ordered Cd0.4Zn0.6S (space group R3m), (11-20) slab, 3.9 Å film by PET-MAD-S 1.6+D3(BJ) (machine-learned potential) → specific surface energy 0.50 J/m2
Cd2ZnSSe2 (space group I-4m2) by DFT (r2SCAN) → mean atomic volume 25.6 Å^3/atom
GaAlNP (space group R3m), (11-20) slab, 5.1 Å film by DFT (PBEsol) → specific surface energy 0.79 J/m2
WB4 (space group Immm), Mo substituting for W, under +1.5% of biaxial strain in the (001) plane, 1 in 6 by DFT (PBEsol) → substitution energy -0.26 eV
trivanadium tetrasulfide (space group P63/m), neutral S monovacancy (6-fold site), 28-atom cell by DFT (PBE) → N(E) within ~0.4 eV of EF 0.648 states/eV per atom
InGa2Al3N6 (space group P3m1) by B3LYP → theoretical maximum gap around the Fermi energy 2.644 eV, theoretical ε(lowest unoccupied) − ε(highest occupied) 2.644 eV
TiMo2CrB4 (space group Amm2) by AM05 → N(E) within ~0.4 eV of EF 0.526 states/eV per atom, spin polarization near the Fermi level 6.70 %, largest on-site spin moment 0.320 Bohr magnetons
RhIrO4 (space group Cmmm), neutral N interstitial defect, 24-atom cell by DFT (PBE) → N(E) within ~0.4 eV of EF 0.466 states/eV per atom
Hf2Zr2CN3 (space group R3m), O-on-N substitution (next to 3 Hf and 3 Zr), 16.7% O by DFT (PBE) → unit cell dimension a 3.256 Å, length of lattice vector c 31.79 Å, average distance from the impurity site to the 6 nearest atoms 2.323 Å, ΔV_atom/V_atom 0.122 %
CeNiAs (space group P63/mmc) by SevenNet-0 (machine-learned potential) → ΔHf -1.06 eV per atom
vanadium(III) chloride, 2D sheet by DFT (PBEsol) → largest on-site spin moment 1.678 Bohr magnetons
wurtzite gallium(III) arsenide, (10-10) slab, 10.4 Å film by SevenNet-l3i5 (machine-learned potential) → specific surface energy 0.47 J/m2 [experiment: GaAs (zinc-blende, F-43m): surface energy = 0.86 J/m² ((110) face)]
zinc blende boron phosphide (space group F-43m), (110) slab, 9.6 Å film by r2SCAN+D3(BJ) → electron affinity (EA) 5.03 eV
MoSSe (space group P3m1), Sb-on-Mo substitution (site 4 of 4), 8.33% Sb by r2SCAN+rVV10 (remark: doubtful) → total spin magnetic moment of the cell 0.360 Bohr magnetons, largest on-site spin moment 0.157 Bohr magnetons
Nb2WVO8 (space group P2/m), F-on-O substitution (next to 1 Nb and 2 V), 6.25% F by DFT (r2SCAN) (remark: doubtful: the cells may differ in a second way, such as a distortion that only some of them made, so their differences needn't come from the stated change) → N(E) within ~0.4 eV of EF 0.352 states/eV per atom, spin polarization near the Fermi level 18.78 %, total spin magnetic moment of the cell 0.779 Bohr magnetons, largest on-site spin moment 0.399 Bohr magnetons
ordered Ga0.5Al0.5P (space group R3m), neutral Al monovacancy, 28-atom cell, from the pure elements by PBE+D3(BJ) (remark: doubtful: it includes the strain energy of another functional's geometry) → ΔEf 3.03 eV